Relaxed structures from a DFT study of Sc on Au's site at the 1/2⟨110⟩ edge dislocation in Au (Fm-3m)

They can include metastable forms and reference structures, such as a clean host or a free molecule. Learned potentials proposed many of the starting structures, and made any amorphous part.

The defect in the dipole's cell (Au743Sc), relaxed in PBEsol with the first 504 atoms held:
744
Lattice="45.2454 0 0 0.075 28.1256 2.5003 0 0 10.0012" pbc="T T T"
Au 8.725 1.284 0.74
Au 23.876 1.319 0.722
Au 11.742 1.388 0.701
Au 14.77 1.437 0.68
Au 17.816 1.442 0.676
Au 20.855 1.407 0.688
Au 36.059 7.801 0.727
Au 38.954 7.782 0.73
Au 41.85 7.791 0.73
Au 44.748 7.834 0.726
Au 2.397 7.917 0.72
Au 30.279 7.947 0.721
Au 33.164 7.853 0.723
Au 5.265 8.04 0.729
Au 27.429 8.082 0.746
Au 2.692 1.002 0.824
Au 5.706 1.143 0.784
Au 8.085 8.195 0.786
Au 24.631 8.24 0.828
Au 44.934 0.892 0.854
Au 10.857 8.327 0.906
Au 21.872 8.342 0.965
Au 19.122 8.338 1.106
Au 13.607 8.359 1.054
Au 16.362 8.323 1.15
Au 13.216 3.692 1.431
Au 16.287 3.703 1.404
Au 19.368 3.695 1.414
Au 7.133 3.493 1.539
Au 25.469 3.533 1.517
Au 10.166 3.622 1.484
Au 22.427 3.647 1.46
Au 1.121 3.234 1.616
Au 43.388 3.154 1.634
Au 4.117 3.352 1.584
Au 40.397 10.148 1.553
Au 0.866 10.234 1.57
Au 34.683 10.187 1.561
Au 37.539 10.153 1.553
Au 43.256 10.17 1.56
Au 3.706 10.35 1.588
Au 31.834 10.263 1.575
Au 29.002 10.393 1.602
Au 6.524 10.511 1.628
Au 26.188 10.561 1.65
Au 0.771 17.392 1.59
Au 9.333 10.673 1.691
Au 23.378 10.706 1.72
Au 3.58 17.543 1.659
Au 6.395 17.71 1.705
Au 9.23 17.838 1.727
Au 12.082 17.915 1.736
Au 14.941 17.947 1.742
Au 17.8 17.95 1.741
Au 20.657 17.926 1.733
Au 23.508 17.863 1.718
Au 12.148 10.764 1.77
Au 14.959 10.774 1.836
Au 17.758 10.766 1.849
Au 20.563 10.766 1.799
Au 14.734 5.961 2.128
Au 17.836 5.956 2.11
Au 11.62 5.932 2.216
Au 20.948 5.943 2.174
Au 27.104 5.74 2.337
Au 8.536 5.837 2.303
Au 24.056 5.868 2.272
Au 38.944 5.437 2.425
Au 33.065 5.519 2.405
Au 36.009 5.46 2.419
Au 41.877 5.451 2.424
Au 44.818 5.5 2.414
Au 2.53 5.586 2.391
Au 30.101 5.614 2.378
Au 5.511 5.705 2.356
Au 41.815 12.536 2.389
Au 44.653 12.575 2.41
Au 2.242 12.672 2.435
Au 22.379 27.209 2.439
Au 13.37 27.258 2.431
Au 16.373 27.289 2.425
Au 19.377 27.273 2.427
Au 5.064 12.825 2.466
Au 7.881 12.995 2.504
Au 24.837 13.035 2.514
Au 10.707 13.117 2.546
Au 2.024 19.863 2.49
Au 4.35 26.916 2.527
Au 7.366 27.061 2.485
Au 10.372 27.181 2.451
Au 22.01 13.134 2.558
Au 13.537 13.169 2.586
Au 16.361 13.175 2.608
Au 19.182 13.169 2.596
Au 4.832 20.02 2.564
Au 7.691 20.152 2.58
Au 10.581 20.245 2.574
Au 13.479 20.298 2.568
Au 16.376 20.317 2.565
Au 19.271 20.307 2.564
Au 22.166 20.265 2.566
Au 1.331 26.782 2.569
Au 10.233 1.343 3.22
Au 13.253 1.419 3.188
Au 16.292 1.444 3.176
Au 19.338 1.43 3.18
Au 22.366 1.37 3.203
Au 34.611 7.822 3.225
Au 37.507 7.788 3.229
Au 40.402 7.783 3.231
Au 43.299 7.808 3.229
Au 0.952 7.87 3.223
Au 31.719 7.895 3.221
Au 3.836 7.973 3.221
Au 28.848 8.009 3.228
Au 6.682 8.115 3.25
Au 1.189 0.941 3.341
Au 4.198 1.07 3.305
Au 7.216 1.216 3.263
Au 26.023 8.162 3.279
Au 9.475 8.27 3.34
Au 0.808 15.003 3.265
Au 3.63 15.142 3.306
Au 6.448 15.313 3.343
Au 23.248 8.304 3.393
Au 9.273 15.454 3.371
Au 12.109 15.536 3.394
Au 20.619 15.545 3.396
Au 23.454 15.48 3.37
Au 14.947 15.566 3.411
Au 17.783 15.567 3.412
Au 6.047 22.423 3.434
Au 9.021 22.534 3.402
Au 11.973 22.612 3.381
Au 20.78 22.63 3.375
Au 14.911 22.654 3.371
Au 17.844 22.66 3.369
Au 12.233 8.358 3.48
Au 20.498 8.352 3.541
Au 3.036 22.29 3.481
Au 14.983 8.34 3.616
Au 17.743 8.322 3.647
Au 14.748 3.701 3.913
Au 17.829 3.701 3.905
Au 20.9 3.68 3.934
Au 26.984 3.461 4.044
Au 8.648 3.562 4.013
Au 23.95 3.597 3.988
Au 11.689 3.666 3.956
Au 41.903 3.13 4.138
Au 44.876 3.189 4.128
Au 2.616 3.289 4.102
Au 5.622 3.421 4.063
Au 38.968 10.148 4.053
Au 33.257 10.219 4.068
Au 36.11 10.166 4.057
Au 41.827 10.155 4.056
Au 44.685 10.196 4.064
Au 2.288 10.285 4.078
Au 30.415 10.321 4.086
Au 5.117 10.426 4.105
Au 27.593 10.475 4.123
Au 2.176 17.46 4.127
Au 7.929 10.596 4.157
Au 24.784 10.642 4.183
Au 10.74 10.73 4.23
Au 4.986 17.629 4.186
Au 7.81 17.78 4.218
Au 10.655 17.883 4.233
Au 13.511 17.936 4.24
Au 19.228 17.942 4.238
Au 22.084 17.901 4.227
Au 16.371 17.952 4.243
Au 4.433 24.638 4.248
Au 7.445 24.777 4.207
Au 10.434 24.886 4.177
Au 22.317 24.912 4.167
Au 13.409 24.956 4.161
Au 16.376 24.985 4.156
Au 19.343 24.97 4.157
Au 21.971 10.748 4.261
Au 13.555 10.776 4.307
Au 19.159 10.769 4.331
Au 1.404 24.503 4.301
Au 16.359 10.767 4.351
Au 16.286 5.958 4.608
Au 19.389 5.955 4.633
Au 22.508 5.913 4.725
Au 13.179 5.955 4.667
Au 7.017 5.772 4.833
Au 25.588 5.808 4.809
Au 10.07 5.893 4.764
Au 37.477 5.444 4.924
Au 40.41 5.44 4.926
Au 1.049 5.539 4.904
Au 43.346 5.471 4.921
Au 4.016 5.642 4.875
Au 31.586 5.562 4.893
Au 28.608 5.674 4.86
Au 43.234 12.549 4.899
Au 0.826 12.616 4.923
Au 0.639 19.795 4.93
Au 11.871 27.226 4.939
Au 20.878 27.247 4.931
Au 14.871 27.28 4.927
Au 17.875 27.287 4.926
Au 3.654 12.743 4.95
Au 6.472 12.912 4.985
Au 26.247 12.959 4.994
Au 9.293 13.065 5.025
Au 23.424 13.094 5.036
Au 3.421 19.942 5.036
Au 2.84 26.845 5.049
Au 5.859 26.99 5.006
Au 8.871 27.126 4.967
Au 23.88 27.16 4.952
Au 12.122 13.151 5.067
Au 14.95 13.175 5.101
Au 17.771 13.173 5.106
Au 20.595 13.158 5.079
Au 6.256 20.09 5.077
Au 9.134 20.204 5.078
Au 12.03 20.277 5.071
Au 14.928 20.312 5.066
Au 17.823 20.316 5.064
Au 20.719 20.291 5.065
Au 45.068 26.729 5.089
Au 8.725 1.284 5.741
Au 23.876 1.319 5.722
Au 11.742 1.388 5.702
Au 14.77 1.437 5.68
Au 17.816 1.442 5.676
Au 20.855 1.407 5.689
Au 36.059 7.801 5.728
Au 38.954 7.782 5.73
Au 41.85 7.791 5.731
Au 44.748 7.834 5.727
Au 2.397 7.917 5.721
Au 30.279 7.947 5.722
Au 33.164 7.853 5.723
Au 5.265 8.04 5.729
Au 27.429 8.082 5.746
Au 44.638 14.96 5.743
Au 2.692 1.002 5.825
Au 5.706 1.143 5.785
Au 8.085 8.195 5.787
Au 24.631 8.24 5.829
Au 2.22 15.065 5.786
Au 5.039 15.228 5.826
Au 44.934 0.892 5.855
Au 10.857 8.327 5.907
Au 7.859 15.39 5.858
Au 24.869 15.425 5.856
Au 10.69 15.503 5.884
Au 22.037 15.52 5.884
Au 13.528 15.556 5.904
Au 16.365 15.569 5.914
Au 19.2 15.56 5.907
Au 7.538 22.482 5.917
Au 10.499 22.578 5.89
Au 13.443 22.638 5.875
Au 19.311 22.649 5.871
Au 22.252 22.601 5.881
Au 16.378 22.661 5.87
Au 21.872 8.342 5.966
Au 1.511 22.229 6.014
Au 4.548 22.358 5.955
Au 19.122 8.338 6.106
Au 13.607 8.359 6.054
Au 16.362 8.323 6.15
Au 13.216 3.692 6.431
Au 16.287 3.703 6.404
Au 19.368 3.695 6.415
Au 7.133 3.493 6.54
Au 25.469 3.533 6.517
Au 10.166 3.622 6.485
Au 22.427 3.648 6.46
Au 1.121 3.234 6.617
Au 43.388 3.154 6.635
Au 4.117 3.352 6.585
Au 40.397 10.148 6.554
Au 0.866 10.234 6.57
Au 34.683 10.187 6.562
Au 37.539 10.153 6.554
Au 43.256 10.17 6.56
Au 3.706 10.35 6.589
Au 31.834 10.263 6.576
Au 29.002 10.393 6.602
Au 6.524 10.511 6.628
Au 26.188 10.561 6.65
Au 0.771 17.392 6.591
Au 9.333 10.673 6.692
Au 23.378 10.706 6.721
Au 3.58 17.543 6.66
Au 6.395 17.71 6.705
Au 9.23 17.838 6.727
Au 12.082 17.915 6.737
Au 14.941 17.947 6.742
Au 17.8 17.95 6.742
Au 20.657 17.926 6.733
Au 23.508 17.863 6.719
Au 5.942 24.71 6.727
Au 8.942 24.836 6.69
Au 11.923 24.926 6.667
Au 20.829 24.947 6.661
Au 14.893 24.976 6.658
Au 17.859 24.983 6.656
Au 12.148 10.764 6.77
Au 14.959 10.774 6.837
Au 17.758 10.766 6.85
Au 20.563 10.766 6.8
Au 2.92 24.567 6.774
Au 14.734 5.961 7.129
Au 17.836 5.956 7.11
Au 11.62 5.933 7.217
Au 20.948 5.943 7.175
Au 27.104 5.74 7.338
Au 8.536 5.837 7.304
Au 24.056 5.868 7.272
Au 38.944 5.437 7.426
Au 33.065 5.519 7.405
Au 36.009 5.46 7.42
Au 41.877 5.451 7.425
Au 44.818 5.5 7.414
Au 2.53 5.586 7.392
Au 30.101 5.614 7.378
Au 5.511 5.705 7.356
Au 41.815 12.536 7.39
Au 44.653 12.575 7.411
Au 2.242 12.672 7.436
Au 22.379 27.209 7.44
Au 13.37 27.258 7.432
Au 16.373 27.289 7.426
Au 19.377 27.273 7.427
Au 5.064 12.825 7.467
Au 7.881 12.995 7.505
Au 24.837 13.035 7.515
Au 10.707 13.117 7.547
Au 2.024 19.863 7.491
Au 4.35 26.916 7.527
Au 7.366 27.061 7.486
Au 10.372 27.181 7.452
Au 22.01 13.134 7.559
Au 13.537 13.169 7.587
Au 16.361 13.175 7.608
Au 19.182 13.169 7.597
Au 4.832 20.02 7.564
Au 7.691 20.152 7.581
Au 10.581 20.245 7.575
Au 13.479 20.298 7.568
Au 16.376 20.317 7.565
Au 19.271 20.307 7.565
Au 22.166 20.265 7.567
Au 1.331 26.782 7.57
Au 10.233 1.343 8.22
Au 13.253 1.419 8.188
Au 16.292 1.444 8.177
Au 19.338 1.43 8.18
Au 22.366 1.37 8.203
Au 34.611 7.822 8.226
Au 37.507 7.788 8.23
Au 40.402 7.783 8.231
Au 43.299 7.808 8.229
Au 0.952 7.87 8.224
Au 31.719 7.895 8.221
Au 3.836 7.973 8.222
Au 28.848 8.009 8.229
Au 1.189 0.941 8.341
Au 4.198 1.07 8.306
Au 7.216 1.216 8.263
Au 6.682 8.115 8.25
Au 26.023 8.162 8.279
Au 9.475 8.27 8.34
Au 0.808 15.003 8.265
Au 3.63 15.142 8.307
Au 6.448 15.313 8.344
Au 23.248 8.304 8.393
Au 9.273 15.454 8.372
Au 12.109 15.536 8.395
Au 20.619 15.545 8.397
Au 23.454 15.48 8.37
Au 14.947 15.566 8.411
Au 17.783 15.567 8.413
Au 6.047 22.423 8.435
Au 9.021 22.534 8.402
Au 11.973 22.612 8.381
Au 20.78 22.63 8.375
Au 14.911 22.654 8.372
Au 17.844 22.66 8.37
Au 12.233 8.358 8.481
Au 20.498 8.352 8.541
Au 3.036 22.29 8.481
Au 14.983 8.34 8.616
Au 17.743 8.322 8.647
Au 14.749 3.701 8.913
Au 17.829 3.701 8.905
Au 20.9 3.68 8.934
Au 26.984 3.461 9.044
Au 8.648 3.562 9.013
Au 23.95 3.597 8.989
Au 11.689 3.666 8.957
Au 41.903 3.13 9.139
Au 44.876 3.189 9.128
Au 2.616 3.289 9.102
Au 5.622 3.421 9.064
Au 38.968 10.148 9.053
Au 33.257 10.219 9.068
Au 36.11 10.166 9.057
Au 41.827 10.155 9.056
Au 44.685 10.196 9.065
Au 2.288 10.285 9.078
Au 30.415 10.321 9.087
Au 5.117 10.426 9.106
Au 27.593 10.475 9.123
Au 2.176 17.46 9.128
Au 7.928 10.596 9.157
Au 24.784 10.642 9.183
Au 10.74 10.73 9.23
Au 4.986 17.629 9.186
Au 7.81 17.78 9.219
Au 10.655 17.883 9.233
Au 13.511 17.936 9.24
Au 19.228 17.942 9.238
Au 22.084 17.901 9.227
Au 16.371 17.952 9.243
Au 4.433 24.638 9.249
Au 7.445 24.777 9.207
Au 10.434 24.886 9.177
Au 22.317 24.912 9.168
Au 13.409 24.956 9.161
Au 16.376 24.985 9.156
Au 19.343 24.97 9.158
Au 21.971 10.748 9.261
Au 13.555 10.776 9.308
Au 19.159 10.769 9.332
Au 1.404 24.503 9.301
Au 16.359 10.767 9.352
Au 16.286 5.958 9.609
Au 19.389 5.955 9.633
Au 22.508 5.913 9.726
Au 13.179 5.955 9.667
Au 7.017 5.772 9.833
Au 25.588 5.808 9.81
Au 10.07 5.893 9.765
Au 37.477 5.444 9.924
Au 40.41 5.44 9.926
Au 1.049 5.539 9.905
Au 43.346 5.471 9.921
Au 4.016 5.642 9.875
Au 31.586 5.562 9.893
Au 28.608 5.674 9.86
Au 43.234 12.549 9.9
Au 0.826 12.616 9.923
Au 0.639 19.795 9.93
Au 11.871 27.226 9.94
Au 20.878 27.247 9.932
Au 14.871 27.28 9.928
Au 17.875 27.287 9.926
Au 3.654 12.743 9.951
Au 6.472 12.912 9.985
Au 26.247 12.959 9.995
Au 9.293 13.065 10.026
Au 23.424 13.094 10.037
Au 3.421 19.942 10.036
Au 2.84 26.845 10.049
Au 5.859 26.99 10.006
Au 8.871 27.126 9.967
Au 23.88 27.16 9.953
Au 12.122 13.151 10.068
Au 14.95 13.175 10.101
Au 17.771 13.173 10.107
Au 20.595 13.158 10.08
Au 6.256 20.09 10.078
Au 9.134 20.204 10.079
Au 12.03 20.277 10.071
Au 14.928 20.312 10.066
Au 17.823 20.316 10.065
Au 20.719 20.291 10.066
Au 45.068 26.729 10.089
Au 44.638 14.96 10.743
Au 2.22 15.065 10.787
Au 5.039 15.228 10.826
Au 7.859 15.39 10.859
Au 24.869 15.425 10.856
Au 10.69 15.503 10.884
Au 22.037 15.52 10.884
Au 13.528 15.556 10.905
Au 16.365 15.569 10.915
Au 19.2 15.56 10.907
Au 7.538 22.482 10.917
Au 10.499 22.578 10.89
Au 13.443 22.638 10.875
Au 19.311 22.649 10.872
Au 22.252 22.601 10.882
Au 16.378 22.661 10.87
Au 1.511 22.229 11.014
Au 4.548 22.358 10.956
Au 5.941 24.71 11.727
Au 8.942 24.836 11.691
Au 11.923 24.926 11.668
Au 20.829 24.947 11.661
Au 14.893 24.976 11.658
Au 17.859 24.983 11.656
Au 2.92 24.567 11.774
Au 32.926 0.917 0.844
Au 29.909 1.049 0.815
Au 26.898 1.184 0.767
Au 35.932 0.841 0.862
Au 38.942 0.822 0.871
Au 41.935 0.827 0.867
Au 37.453 3.124 1.637
Au 40.425 3.122 1.641
Au 34.483 3.176 1.622
Au 31.501 3.263 1.604
Au 28.491 3.393 1.57
Au 31.97 17.416 1.591
Au 29.161 17.583 1.653
Au 26.345 17.747 1.697
Au 38.98 19.781 2.131
Au 41.748 19.745 2.208
Au 36.207 19.78 2.188
Au 36.144 12.546 2.392
Au 38.98 12.532 2.38
Au 33.307 12.597 2.414
Au 30.475 12.71 2.441
Au 33.472 19.752 2.378
Au 44.502 19.75 2.359
Au 27.656 12.873 2.475
Au 30.712 19.894 2.491
Au 28.402 26.959 2.513
Au 25.386 27.1 2.47
Au 27.911 20.058 2.555
Au 25.054 20.183 2.571
Au 34.45 26.718 2.595
Au 37.492 26.673 2.62
Au 40.524 26.658 2.613
Au 43.558 26.692 2.603
Au 31.415 26.827 2.563
Au 25.387 1.256 3.244
Au 37.576 14.93 3.19
Au 40.396 14.925 3.189
Au 43.224 14.935 3.221
Au 34.752 14.95 3.224
Au 34.428 0.879 3.347
Au 31.423 0.974 3.329
Au 28.41 1.109 3.293
Au 31.92 15.028 3.266
Au 29.1 15.185 3.306
Au 26.282 15.355 3.341
Au 37.43 0.82 3.366
Au 40.435 0.814 3.371
Au 43.435 0.854 3.363
Au 26.694 22.461 3.427
Au 23.728 22.563 3.391
Au 32.781 22.203 3.538
Au 29.696 22.329 3.458
Au 42.109 22.136 3.646
Au 45.218 22.181 3.554
Au 39.011 22.145 3.659
Au 35.887 22.158 3.65
Au 38.99 17.337 3.937
Au 36.19 17.331 3.972
Au 41.793 17.321 3.97
Au 44.608 17.347 4.049
Au 35.969 3.14 4.134
Au 38.937 3.115 4.14
Au 32.994 3.21 4.119
Au 30 3.322 4.089
Au 33.374 17.345 4.067
Au 30.567 17.496 4.127
Au 27.757 17.671 4.179
Au 24.929 17.811 4.21
Au 28.313 24.681 4.238
Au 25.305 24.814 4.195
Au 34.39 24.438 4.347
Au 31.344 24.533 4.283
Au 37.47 24.405 4.382
Au 40.544 24.397 4.382
Au 43.606 24.416 4.353
Au 37.609 19.78 4.639
Au 40.374 19.769 4.651
Au 34.859 19.743 4.78
Au 43.128 19.733 4.783
Au 34.54 5.486 4.913
Au 37.563 12.535 4.883
Au 40.397 12.532 4.882
Au 31.889 12.645 4.927
Au 34.725 12.566 4.9
Au 32.101 19.83 4.933
Au 29.065 12.788 4.958
Au 29.322 19.985 5.035
Au 29.914 26.883 5.037
Au 26.893 27.032 4.993
Au 26.488 20.126 5.069
Au 23.612 20.229 5.07
Au 35.961 26.68 5.105
Au 39.007 26.659 5.118
Au 42.045 26.669 5.113
Au 32.933 26.757 5.075
Au 36.165 14.931 5.706
Au 38.987 14.927 5.684
Au 41.809 14.925 5.702
Au 32.93 0.913 5.845
Au 29.921 1.036 5.812
Au 26.899 1.183 5.767
Au 33.336 14.971 5.753
Au 30.51 15.102 5.788
Au 27.692 15.274 5.825
Au 35.926 0.836 5.862
Au 38.929 0.808 5.868
Au 41.935 0.828 5.868
Au 28.196 22.399 5.946
Au 25.209 22.517 5.908
Au 31.203 22.264 6.004
Au 43.664 22.15 6.101
Au 34.322 22.167 6.087
Au 37.489 22.146 6.171
Au 40.557 22.138 6.17
Au 37.596 17.334 6.444
Au 40.393 17.328 6.445
Au 34.789 17.336 6.514
Au 43.201 17.324 6.508
Au 37.452 3.12 6.637
Au 40.42 3.116 6.639
Au 34.483 3.171 6.627
Au 31.502 3.26 6.605
Au 28.496 3.388 6.568
Au 31.969 17.422 6.594
Au 29.162 17.587 6.657
Au 26.346 17.747 6.697
Au 26.808 24.751 6.716
Au 23.809 24.868 6.679
Au 32.868 24.478 6.813
Au 45.13 24.45 6.828
Au 29.83 24.606 6.764
Au 35.92 24.402 6.862
Au 39.008 24.4 6.89
Au 42.077 24.401 6.874
Au 39 19.781 7.128
Au 41.755 19.744 7.211
Au 36.246 19.758 7.191
Au 33.486 19.765 7.346
Au 36.143 12.542 7.391
Au 38.983 12.524 7.378
Au 33.306 12.593 7.417
Au 30.475 12.709 7.443
Au 44.505 19.749 7.358
Au 27.656 12.874 7.475
Au 30.726 19.905 7.498
Au 28.406 26.956 7.516
Au 25.385 27.1 7.471
Au 27.915 20.059 7.56
Au 25.055 20.183 7.572
Au 34.448 26.715 7.585
Au 37.473 26.66 7.611
Au 40.526 26.658 7.619
Au 43.56 26.693 7.604
Au 31.431 26.814 7.559
Au 25.387 1.256 8.244
Au 34.75 14.945 8.224
Au 37.585 14.91 8.186
Au 40.4 14.923 8.189
Au 43.224 14.935 8.222
Au 31.427 0.971 8.331
Au 28.41 1.109 8.289
Au 31.918 15.033 8.268
Au 29.1 15.188 8.306
Au 26.283 15.355 8.341
Au 37.429 0.817 8.368
Au 40.432 0.811 8.366
Au 34.43 0.874 8.354
Au 43.435 0.854 8.364
Au 26.699 22.461 8.422
Au 23.728 22.563 8.393
Au 32.795 22.217 8.539
Au 29.705 22.331 8.489
Au 35.861 22.141 8.628
Au 42.11 22.137 8.642
Au 45.218 22.181 8.555
Au 39.015 22.139 8.695
Au 38.996 17.33 8.937
Au 36.206 17.297 8.965
Au 41.796 17.32 8.973
Au 35.97 3.141 9.134
Au 38.937 3.114 9.138
Au 32.994 3.211 9.118
Au 30.001 3.321 9.087
Au 44.609 17.346 9.05
Au 33.379 17.361 9.053
Au 30.571 17.508 9.129
Au 27.757 17.671 9.18
Au 24.93 17.812 9.21
Au 28.319 24.679 9.241
Au 25.306 24.813 9.196
Au 31.347 24.538 9.287
Au 34.397 24.418 9.37
Au 37.457 24.394 9.369
Au 40.541 24.397 9.389
Au 43.606 24.417 9.353
Au 37.621 19.764 9.642
Au 34.878 19.728 9.749
Au 40.378 19.765 9.658
Au 43.131 19.734 9.783
Au 34.539 5.488 9.912
Au 37.562 12.534 9.885
Au 40.398 12.529 9.883
Au 31.89 12.647 9.928
Au 34.726 12.567 9.903
Au 32.138 19.847 9.939
Au 29.064 12.787 9.957
Au 29.337 19.983 10.032
Au 29.92 26.881 10.039
Au 26.893 27.031 9.99
Au 26.492 20.126 10.068
Au 23.613 20.229 10.07
Au 35.961 26.676 10.109
Au 38.995 26.651 10.115
Au 42.046 26.669 10.112
Au 32.941 26.751 10.082
Au 36.167 14.933 10.707
Au 38.988 14.924 10.685
Au 41.809 14.925 10.703
Au 33.337 14.98 10.747
Au 30.508 15.102 10.784
Au 27.691 15.273 10.825
Au 28.189 22.397 10.947
Au 25.208 22.516 10.906
Au 31.269 22.276 11.015
Sc 34.337 22.11 11.098
Au 37.408 22.148 11.15
Au 43.663 22.15 11.101
Au 40.562 22.138 11.173
Au 37.591 17.338 11.45
Au 40.389 17.328 11.447
Au 34.786 17.337 11.511
Au 43.2 17.324 11.509
Au 26.806 24.75 11.715
Au 23.808 24.868 11.68
Au 32.893 24.466 11.819
Au 45.131 24.451 11.829
Au 29.831 24.608 11.767
Au 35.9 24.396 11.867
Au 38.993 24.396 11.884
Au 42.079 24.401 11.874
